Relaxed structures from a DFT study of interstitial B at the 30° Shockley partial in C (Fd-3m)

They can include metastable forms and reference structures, such as a clean host or a free molecule. Learned potentials proposed many of the starting structures, and made any amorphous part.

The host after the guest has left (C576, net moment 2 μB), relaxed in r2SCAN:
576
Lattice="13.4648 -12.3769 0.6472 12.7765 12.3769 -0.4994 0 0 10.0687" pbc="T T T"
C 7.849 5.923 -0.192
C 10.81 3.855 -0.062
C 16.621 4.379 -0.06
C 12.251 5.913 -0.061
C 16.609 5.911 -0.077
C 9.316 6.444 -0.135
C 13.707 6.423 -0.052
C 18.053 6.429 -0.117
C 9.324 8.009 -0.128
C 10.804 8.498 -0.068
C 9.401 1.784 -0.025
C 13.777 1.8 0.02
C 10.847 2.312 -0.018
C 15.213 2.318 0.004
C 15.181 3.858 -0.033
C 12.264 4.37 -0.046
C 13.713 7.963 -0.043
C 15.166 8.47 -0.046
C 10.841 10.041 -0.025
C 15.19 10.009 -0.013
C 12.322 10.554 0.012
C 8.115 -0.292 0.135
C 12.398 -0.26 0.09
C 9.508 0.239 0.078
C 13.832 0.256 0.075
C 8.14 -1.853 0.209
C 16.832 -1.792 0.183
C 6.732 -3.941 0.318
C 6.732 -2.455 0.306
C 5.277 -4.43 0.379
C 19.837 -3.837 0.369
C 19.825 -2.269 0.359
C 3.849 -1.861 0.466
C 21.323 -1.771 0.596
C 3.887 -0.282 0.557
C 2.509 0.251 0.617
C 25.884 -0.252 0.745
C 2.63 1.816 0.735
C 24.461 0.285 0.759
C 4.129 2.316 0.799
C 4.159 3.861 0.858
C 21.329 -0.223 0.999
C 21.667 3.92 1.034
C 5.64 4.356 0.971
C 7.113 6.441 1.031
C 8.604 3.843 1.131
C 18.779 4.424 1.144
C 10.056 5.917 1.15
C 18.776 5.938 1.128
C 6.025 -0.437 1.202
C 7.182 1.745 1.152
C 20.187 1.919 1.203
C 8.637 2.296 1.184
C 17.366 2.343 1.239
C 21.557 2.453 1.156
C 13.001 3.856 1.227
C 17.345 3.881 1.196
C 10.066 4.368 1.168
C 14.448 4.37 1.222
C 14.434 5.908 1.207
C 11.52 6.428 1.187
C 15.882 6.421 1.192
C 11.529 7.973 1.198
C 15.885 7.953 1.196
C 12.994 8.482 1.222
C 11.702 -10.533 1.345
C 14.569 -0.257 1.349
C 11.658 0.253 1.338
C 15.993 0.264 1.333
C 11.593 1.797 1.27
C 15.942 1.81 1.272
C 13.036 2.314 1.265
C 13.028 10.025 1.26
C 14.488 10.538 1.27
C 13.2 -10.019 1.368
C 13.236 -8.48 1.422
C 14.7 -7.973 1.442
C 13.229 -3.858 1.444
C 13.195 -2.318 1.413
C 10.286 -1.813 1.422
C 14.635 -1.802 1.408
C 10.227 -0.27 1.363
C 18.837 -0.215 1.385
C 7.346 0.203 1.351
C 10.344 -7.963 1.475
C 10.349 -6.427 1.485
C 14.708 -6.43 1.463
C 11.797 -5.91 1.463
C 16.171 -5.922 1.494
C 11.783 -4.373 1.455
C 16.158 -4.376 1.486
C 8.883 -3.878 1.503
C 17.618 -3.857 1.525
C 8.859 -2.342 1.469
C 17.58 -2.311 1.487
C 19.028 -1.762 1.523
C 19.111 -6.457 1.611
C 7.45 -5.927 1.578
C 7.446 -4.411 1.567
C 6.006 -1.909 1.552
C 20.13 0.429 1.615
C 20.583 -4.372 1.668
C 4.554 -3.918 1.661
C 4.569 -2.394 1.672
C 22.067 -3.873 1.768
C 22.096 -2.333 1.816
C 4.736 0.212 1.791
C 23.596 -1.815 1.882
C 1.782 -0.27 1.854
C 0.364 0.261 1.883
C 23.714 -0.25 1.985
C 22.326 0.291 2.056
C 4.863 1.764 2.054
C 22.372 1.857 2.197
C 6.383 2.246 2.299
C 6.381 3.82 2.28
C 7.854 4.351 2.348
C 20.946 4.44 2.327
C 7.85 5.912 2.326
C 19.468 2.457 2.432
C 19.49 3.944 2.394
C 16.608 5.914 2.444
C 9.323 6.425 2.387
C 18.053 6.433 2.406
C 9.333 7.969 2.394
C 9.393 1.783 2.496
C 13.776 1.801 2.541
C 18.073 1.848 2.51
C 10.844 2.31 2.502
C 15.211 2.32 2.526
C 10.809 3.853 2.456
C 15.18 3.86 2.488
C 12.264 4.369 2.472
C 16.62 4.381 2.462
C 12.251 5.912 2.457
C 13.707 6.423 2.466
C 13.714 7.965 2.475
C 10.806 8.487 2.453
C 15.169 8.473 2.471
C 10.842 10.032 2.496
C 15.2 10.015 2.502
C 12.316 10.546 2.532
C 13.902 -10.549 2.616
C 15.381 -10.035 2.645
C 12.402 -0.26 2.61
C 16.705 -0.25 2.624
C 9.468 0.241 2.609
C 13.833 0.257 2.595
C 18.086 0.277 2.59
C 11.029 -10.011 2.654
C 11.062 -8.476 2.705
C 15.419 -8.494 2.7
C 12.515 -7.966 2.695
C 16.894 -7.992 2.75
C 12.522 -6.427 2.714
C 13.976 -5.916 2.718
C 9.614 -4.385 2.748
C 13.963 -4.375 2.712
C 11.053 -3.863 2.714
C 15.414 -3.863 2.724
C 11.022 -2.323 2.682
C 15.377 -2.32 2.69
C 8.117 -1.834 2.731
C 12.457 -1.804 2.661
C 16.817 -1.798 2.701
C 8.024 -0.3 2.663
C 8.176 -6.428 2.816
C 16.904 -6.441 2.769
C 9.624 -5.916 2.761
C 18.374 -5.932 2.833
C 18.368 -4.371 2.817
C 6.713 -3.897 2.842
C 6.699 -2.353 2.828
C 5.273 -4.419 2.901
C 19.844 -3.845 2.878
C 19.84 -2.276 2.859
C 3.882 -1.86 2.981
C 21.389 -1.796 3.057
C 3.987 -0.303 3.06
C 2.545 0.245 3.115
C 20.248 0.423 3.205
C 2.634 1.809 3.244
C 25.86 -0.262 3.265
C 21.594 -0.226 3.266
C 24.44 0.266 3.292
C 4.131 2.306 3.31
C 4.159 3.856 3.371
C 21.669 2.39 3.535
C 21.683 3.913 3.545
C 5.639 4.351 3.486
C 7.112 6.434 3.546
C 20.246 1.897 3.592
C 7.16 1.737 3.679
C 8.63 2.289 3.704
C 8.601 3.839 3.651
C 13.002 3.855 3.746
C 17.349 3.875 3.723
C 10.066 4.364 3.69
C 14.448 4.37 3.742
C 18.785 4.41 3.673
C 10.056 5.91 3.672
C 14.434 5.907 3.726
C 18.779 5.931 3.654
C 11.52 6.426 3.707
C 15.881 6.42 3.711
C 11.529 7.972 3.719
C 15.883 7.951 3.715
C 12.994 8.481 3.741
C 18.953 -0.223 3.806
C 11.661 0.253 3.849
C 11.595 1.797 3.787
C 15.944 1.807 3.8
C 13.037 2.314 3.784
C 17.37 2.336 3.766
C 13.026 10.025 3.778
C 14.488 10.537 3.784
C 11.738 -10.544 3.886
C 13.197 -10.027 3.893
C 13.233 -8.485 3.941
C 13.194 -2.319 3.932
C 10.287 -1.814 3.934
C 14.634 -1.803 3.928
C 10.234 -0.269 3.872
C 14.57 -0.259 3.877
C 7.271 0.201 3.936
C 15.995 0.261 3.863
C 10.348 -7.958 3.992
C 14.696 -7.976 3.959
C 10.351 -6.426 4.003
C 14.706 -6.432 3.98
C 11.797 -5.912 3.98
C 16.169 -5.924 4.01
C 11.784 -4.374 3.972
C 16.158 -4.376 4.001
C 8.884 -3.881 4.014
C 13.228 -3.86 3.962
C 17.62 -3.859 4.037
C 8.861 -2.344 3.98
C 17.589 -2.308 3.993
C 19.057 -1.771 4.016
C 19.109 -6.462 4.127
C 7.452 -5.933 4.089
C 7.447 -4.415 4.074
C 20.579 -4.385 4.181
C 4.549 -3.921 4.185
C 4.559 -2.401 4.208
C 5.981 -1.906 4.162
C 22.067 -3.894 4.274
C 22.09 -2.367 4.3
C 23.592 -1.826 4.408
C 1.786 -0.273 4.36
C 4.659 0.218 4.371
C 0.359 0.259 4.392
C 5.971 -0.434 4.522
C 23.695 -0.263 4.535
C 22.28 0.263 4.558
C 4.842 1.773 4.581
C 22.366 1.828 4.737
C 6.376 2.258 4.819
C 6.378 3.824 4.798
C 20.966 4.407 4.835
C 7.849 5.914 4.845
C 19.558 2.324 4.928
C 19.531 3.878 4.905
C 7.853 4.353 4.867
C 9.32 6.429 4.908
C 18.054 6.428 4.923
C 9.328 7.977 4.912
C 9.401 1.784 5.011
C 18.133 1.815 5.016
C 10.847 2.312 5.019
C 15.216 2.317 5.046
C 10.81 3.854 4.975
C 15.183 3.857 5.007
C 12.264 4.369 4.991
C 16.623 4.377 4.981
C 12.251 5.911 4.976
C 16.609 5.91 4.962
C 13.707 6.422 4.984
C 13.713 7.962 4.993
C 10.803 8.492 4.975
C 15.165 8.47 4.988
C 10.835 10.04 5.02
C 15.19 10.009 5.02
C 13.909 -10.551 5.132
C 12.399 -0.261 5.13
C 16.775 -0.254 5.124
C 9.507 0.239 5.113
C 13.834 0.255 5.116
C 18.225 0.278 5.084
C 13.778 1.799 5.061
C 12.316 10.55 5.052
C 11.035 -10.024 5.184
C 15.384 -10.039 5.16
C 11.063 -8.48 5.226
C 15.42 -8.496 5.214
C 12.516 -7.968 5.213
C 12.523 -6.427 5.231
C 13.977 -5.916 5.234
C 13.965 -4.374 5.228
C 11.052 -3.863 5.231
C 15.418 -3.861 5.24
C 11.02 -2.323 5.2
C 15.385 -2.317 5.204
C 8.14 -1.852 5.243
C 12.456 -1.804 5.179
C 16.835 -1.798 5.211
C 8.115 -0.291 5.169
C 16.894 -7.996 5.265
C 8.181 -6.439 5.329
C 16.902 -6.446 5.285
C 9.625 -5.918 5.277
C 18.369 -5.939 5.349
C 9.612 -4.384 5.265
C 18.361 -4.384 5.332
C 6.732 -2.454 5.341
C 5.277 -4.431 5.418
C 6.732 -3.94 5.354
C 19.825 -3.865 5.389
C 19.811 -2.317 5.355
C 21.316 -0.386 5.443
C 3.849 -1.861 5.498
C 21.318 -1.848 5.478
C 3.887 -0.283 5.584
C 2.51 0.25 5.643
C 25.862 -0.26 5.789
C 24.423 0.279 5.828
C 2.632 1.815 5.765
C 4.129 2.315 5.831
C 4.158 3.86 5.891
C 5.639 4.355 6.005
C 21.702 2.35 6.072
C 21.695 3.897 6.067
C 7.111 6.44 6.066
C 6.025 -0.436 6.234
C 7.182 1.745 6.186
C 20.297 1.824 6.19
C 8.637 2.296 6.219
C 8.604 3.844 6.168
C 17.363 3.865 6.232
C 10.066 4.369 6.208
C 18.801 4.392 6.175
C 10.054 5.919 6.191
C 14.435 5.908 6.243
C 18.786 5.921 6.161
C 11.519 6.429 6.224
C 15.883 6.42 6.227
C 11.528 7.974 6.235
C 15.886 7.953 6.23
C 20.369 0.274 6.339
C 11.594 1.796 6.306
C 15.967 1.803 6.311
C 13.038 2.313 6.302
C 17.402 2.325 6.275
C 13.002 3.855 6.263
C 14.45 4.369 6.258
C 12.995 8.481 6.257
C 13.031 10.022 6.294
C 14.493 10.537 6.301
C 11.744 -10.534 6.413
C 13.207 -10.026 6.411
C 13.199 -2.316 6.448
C 14.644 -1.801 6.443
C 10.227 -0.27 6.399
C 14.589 -0.259 6.386
C 18.95 -0.248 6.383
C 7.345 0.203 6.385
C 11.658 0.253 6.374
C 16.032 0.261 6.37
C 13.24 -8.481 6.459
C 10.356 -7.957 6.511
C 14.7 -7.974 6.475
C 10.353 -6.424 6.52
C 14.709 -6.431 6.497
C 11.8 -5.909 6.496
C 16.17 -5.924 6.527
C 11.786 -4.372 6.488
C 16.159 -4.377 6.519
C 8.884 -3.879 6.535
C 13.232 -3.857 6.478
C 8.859 -2.343 6.502
C 17.585 -2.316 6.509
C 10.286 -1.813 6.456
C 19.034 -1.791 6.533
C 19.109 -6.459 6.646
C 7.455 -5.935 6.607
C 7.448 -4.415 6.598
C 17.617 -3.863 6.555
C 6.006 -1.908 6.586
C 20.573 -4.376 6.699
C 4.554 -3.918 6.696
C 4.57 -2.393 6.706
C 22.054 -3.865 6.788
C 22.058 -2.317 6.795
C 4.738 0.213 6.823
C 23.569 -1.794 6.925
C 1.8 -0.271 6.876
C 0.397 0.262 6.906
C 23.714 -0.23 7.091
C 4.864 1.765 7.087
C 22.425 1.93 7.347
C 6.384 2.247 7.333
C 6.382 3.823 7.314
C 20.966 4.431 7.342
C 19.53 3.901 7.416
C 7.854 4.356 7.384
C 7.848 5.922 7.363
C 9.315 6.444 7.426
C 18.058 6.427 7.435
C 9.32 8.009 7.428
C 9.393 1.783 7.53
C 18.142 1.824 7.541
C 10.844 2.31 7.537
C 19.566 2.38 7.454
C 10.808 3.854 7.492
C 15.186 3.856 7.519
C 12.264 4.37 7.507
C 16.628 4.374 7.493
C 12.251 5.913 7.492
C 16.612 5.909 7.475
C 13.707 6.423 7.501
C 13.715 7.965 7.509
C 10.801 8.5 7.486
C 15.171 8.473 7.505
C 10.834 10.043 7.527
C 15.203 10.015 7.535
C 13.93 -10.545 7.648
C 12.407 -0.26 7.642
C 21.068 -0.166 7.62
C 9.468 0.241 7.643
C 13.843 0.256 7.627
C 18.212 0.279 7.628
C 13.783 1.799 7.573
C 15.223 2.315 7.557
C 12.331 10.549 7.56
C 11.078 -9.979 7.714
C 15.394 -10.033 7.678
C 11.086 -8.452 7.748
C 15.426 -8.491 7.733
C 12.53 -7.95 7.731
C 12.532 -6.416 7.749
C 13.969 -4.369 7.746
C 11.055 -3.86 7.748
C 11.024 -2.322 7.716
C 15.39 -2.314 7.724
C 12.46 -1.803 7.694
C 16.841 -1.794 7.734
C 8.023 -0.3 7.697
C 16.775 -0.25 7.654
C 22.44 0.44 7.655
C 16.897 -7.99 7.783
C 8.184 -6.432 7.84
C 16.905 -6.44 7.804
C 9.628 -5.91 7.792
C 13.983 -5.909 7.752
C 9.615 -4.382 7.781
C 15.422 -3.857 7.758
C 8.117 -1.834 7.765
C 18.372 -5.932 7.868
C 5.275 -4.422 7.932
C 18.364 -4.374 7.852
C 6.714 -3.898 7.873
C 19.827 -3.846 7.91
C 6.699 -2.353 7.861
C 19.802 -2.291 7.866
C 21.247 -1.73 7.925
C 3.885 -1.859 8.014
C 3.993 -0.302 8.093
C 2.559 0.247 8.147
C 25.941 -0.26 8.285
C 24.585 0.269 8.315
C 2.644 1.812 8.279
C 4.135 2.309 8.345
C 4.162 3.86 8.407
C 21.712 2.522 8.546
C 5.642 4.357 8.521
C 21.7 3.964 8.598
C 7.114 6.452 8.583
C 7.16 1.738 8.713
C 20.306 1.936 8.723
C 8.63 2.29 8.738
C 8.6 3.842 8.685
C 17.357 3.87 8.747
C 10.064 4.369 8.723
C 18.794 4.4 8.694
C 10.053 5.921 8.704
C 18.784 5.925 8.676
C 11.518 6.431 8.739
C 15.882 6.419 8.742
C 11.527 7.977 8.749
C 15.884 7.951 8.748
C 20.358 0.429 8.811
C 11.595 1.796 8.819
C 15.957 1.805 8.824
C 13.038 2.314 8.815
C 17.388 2.331 8.79
C 13.003 3.855 8.778
C 14.45 4.369 8.773
C 14.435 5.907 8.758
C 12.995 8.483 8.774
C 13.032 10.026 8.809
C 14.495 10.538 8.818
C 11.794 -10.517 8.922
C 13.238 -10.009 8.925
C 10.234 -0.269 8.905
C 14.581 -0.257 8.902
C 18.969 -0.203 8.944
C 11.662 0.253 8.881
C 16.016 0.261 8.887
C 13.252 -8.47 8.976
C 14.708 -7.966 8.993
C 10.365 -7.919 9.027
C 10.36 -6.405 9.037
C 14.713 -6.424 9.015
C 11.804 -5.898 9.014
C 16.174 -5.918 9.046
C 11.788 -4.366 9.006
C 16.163 -4.37 9.038
C 8.884 -3.88 9.047
C 13.233 -3.854 8.996
C 8.861 -2.343 9.014
C 13.199 -2.315 8.965
C 17.599 -2.3 9.038
C 10.288 -1.813 8.967
C 14.641 -1.8 8.96
C 7.27 0.201 8.97
C 7.454 -5.934 9.116
C 7.448 -4.415 9.105
C 17.625 -3.852 9.076
C 19.068 -1.756 9.072
C 22.581 0.314 9.129
C 19.111 -6.452 9.162
C 20.576 -4.351 9.217
C 4.55 -3.921 9.217
C 4.56 -2.401 9.242
C 5.981 -1.906 9.196
C 22.045 -3.813 9.303
C 22.057 -2.198 9.34
C 23.602 -1.788 9.431
C 1.808 -0.27 9.398
C 4.66 0.219 9.408
C 0.4 0.263 9.426
C 23.835 -0.228 9.52
C 5.97 -0.434 9.559
C 4.843 1.774 9.617
C 21.452 0.267 9.761
C 6.379 3.827 9.832
C 6.377 2.259 9.854
C 19.513 3.914 9.947
C 7.854 4.357 9.899
C 20.954 4.44 9.876
C 19.527 2.389 9.987
C 18.175 0.289 10.148
C 18.111 1.836 10.054
C 13.927 -10.543 10.168
C 11.108 -9.953 10.158
C 15.394 -10.034 10.198
C 11.071 -8.464 10.249
C 12.53 -7.948 10.246
C 11.02 -2.321 10.234
C 15.385 -2.315 10.241
C 12.456 -1.803 10.211
C 16.75 -0.247 10.165
C 15.426 -8.491 10.25
C 16.898 -7.991 10.301
C 12.53 -6.415 10.266
C 16.907 -6.439 10.321
C 9.624 -5.908 10.313
C 13.982 -5.908 10.27
C 9.612 -4.38 10.301
C 13.968 -4.369 10.263
C 11.052 -3.86 10.266
C 15.42 -3.857 10.276
C 8.176 -6.422 10.367
C 18.375 -5.929 10.386
C 18.368 -4.368 10.372
